DFT results

Mn$_2$O(AsO$_4$) (#15) / r2SCAN+U (remark: the magnetic order is undecided) / largest atomic magnetic moment: 4.21 μ_B / saturation magnetisation μ_0M_s: 0.12 T / FM stabilisation energy against the most favourable competing order: -16 meV per magnetic atom
CdV$_2$O$_2$Cl$_4$ (#14) / r2SCAN+rVV10 / total magnetic moment per atom: 0.0 μB/atom